When Y₂RuGa₂ in C2/m, no. 12 is calculated with r²SCAN, the width of the hyperbolic frequency range is 0.00 eV and the mean imaginary dielectric constant ε₂ due to interband transitions at wavelengths of 800 to 2500 nm is 36.

We ran r²SCAN on BaMgAu₂ in Pnma, no. 62 and found that its width of the hyperbolic frequency range is 0.00 eV and its mean imaginary dielectric constant ε₂ due to interband transitions at wavelengths of 800 to 2500 nm is 35.

When Pd₃S₂ in C2/c, no. 15 is calculated with r²SCAN, the width of the hyperbolic frequency range is 0.00 eV and the mean imaginary dielectric constant ε₂ due to interband transitions at wavelengths of 800 to 2500 nm is 34.

When Sc5InGa4 in P4/mmm is calculated with r²SCAN, the width of the hyperbolic frequency range is 0.00 eV and the mean imaginary dielectric constant ε₂ due to interband transitions at wavelengths of 800 to 2500 nm is 34.

We ran r²SCAN on TaWMo₂ in Immm, no. 71 and found that its width of the hyperbolic frequency range is 0.00 eV and its mean imaginary dielectric constant ε₂ due to interband transitions at wavelengths of 800 to 2500 nm is 35.

We ran r²SCAN on Sr₂Au₃InGa₄ in P-4m2, no. 115 and found that its width of the hyperbolic frequency range is 0.00 eV and its mean imaginary dielectric constant ε₂ due to interband transitions at wavelengths of 800 to 2500 nm is 31.

We ran r²SCAN on ScMgZr₂ in P4/mmm, no. 123 and found that its width of the hyperbolic frequency range is 0.00 eV and its mean imaginary dielectric constant ε₂ due to interband transitions at wavelengths of 800 to 2500 nm is 34.

When CoAuAl₂ in P4/mmm, no. 123 is calculated with r²SCAN, the width of the hyperbolic frequency range is 0.20 eV and the mean imaginary dielectric constant ε₂ due to interband transitions at wavelengths of 800 to 2500 nm is 19.

We ran r²SCAN on Y₂Ir₃PtSi₄ in P-4m2, no. 115 and found that its width of the hyperbolic frequency range is 0.00 eV and its mean imaginary dielectric constant ε₂ due to interband transitions at wavelengths of 800 to 2500 nm is 37.

We ran r²SCAN on NbNi8 in I4/mmm and found that its width of the hyperbolic frequency range is 0.00 eV and its mean imaginary dielectric constant ε₂ due to interband transitions at wavelengths of 800 to 2500 nm is 52.

When AgAu₂Zn₆ in C2/m, no. 12 is calculated with r²SCAN, the width of the hyperbolic frequency range is 0.00 eV and the mean imaginary dielectric constant ε₂ due to interband transitions at wavelengths of 800 to 2500 nm is 35.

We ran r²SCAN on CaY₂Ag in P4mm, no. 99 and found that its width of the hyperbolic frequency range is 0.00 eV and its mean imaginary dielectric constant ε₂ due to interband transitions at wavelengths of 800 to 2500 nm is 32.

When BaMgPdAg in R3m, no. 160 is calculated with r²SCAN, the width of the hyperbolic frequency range is 0.00 eV and the mean imaginary dielectric constant ε₂ due to interband transitions at wavelengths of 800 to 2500 nm is 32.

When Li₅ScSn₆ in P2/m, no. 10 is calculated with r²SCAN, the width of the hyperbolic frequency range is 0.00 eV and the mean imaginary dielectric constant ε₂ due to interband transitions at wavelengths of 800 to 2500 nm is 48.

When LuNi₂Be₃ in P6/mmm, no. 191 is calculated with r²SCAN, the width of the hyperbolic frequency range is 0.00 eV and the mean imaginary dielectric constant ε₂ due to interband transitions at wavelengths of 800 to 2500 nm is 34.

We ran r²SCAN on Ca₂Rh₄InSb₃ in P-4m2, no. 115 and found that its width of the hyperbolic frequency range is 0.00 eV and its mean imaginary dielectric constant ε₂ due to interband transitions at wavelengths of 800 to 2500 nm is 37.

When MgAgSb in Pnma is calculated with r²SCAN, the width of the hyperbolic frequency range is 0.06 eV and the mean imaginary dielectric constant ε₂ due to interband transitions at wavelengths of 800 to 2500 nm is 4.3.

We ran r²SCAN on VNi9Ga2 in P4/mmm and found that its width of the hyperbolic frequency range is 0.00 eV and its mean imaginary dielectric constant ε₂ due to interband transitions at wavelengths of 800 to 2500 nm is 67.

We ran r²SCAN on Ni₂RuAl₃ in P4/mmm, no. 123 and found that its width of the hyperbolic frequency range is 0.00 eV and its mean imaginary dielectric constant ε₂ due to interband transitions at wavelengths of 800 to 2500 nm is 27.

We ran r²SCAN on ScNi₂Al₅ in Immm, no. 71 and found that its width of the hyperbolic frequency range is 0.00 eV and its mean imaginary dielectric constant ε₂ due to interband transitions at wavelengths of 800 to 2500 nm is 31.

We ran r²SCAN on LaAuGe₃ in Cmcm, no. 63 and found that its width of the hyperbolic frequency range is 0.07 eV and its mean imaginary dielectric constant ε₂ due to interband transitions at wavelengths of 800 to 2500 nm is 34.

We ran r²SCAN on Hf₄SnC₂Bi in P-6m2, no. 187 and found that its width of the hyperbolic frequency range is 0.00 eV and its mean imaginary dielectric constant ε₂ due to interband transitions at wavelengths of 800 to 2500 nm is 29.

When Zr₃Ru₂Cu in P4/mmm, no. 123 is calculated with r²SCAN, the width of the hyperbolic frequency range is 0.00 eV and the mean imaginary dielectric constant ε₂ due to interband transitions at wavelengths of 800 to 2500 nm is 35.

When Ca₅Pd in Pmma, no. 51 is calculated with r²SCAN, the width of the hyperbolic frequency range is 0.00 eV and the mean imaginary dielectric constant ε₂ due to interband transitions at wavelengths of 800 to 2500 nm is 29.